Formula, Symmetry, Functional, Heat of formation [eV/atom]
MoN2H, P3m1, DFT (r2SCAN), -0.29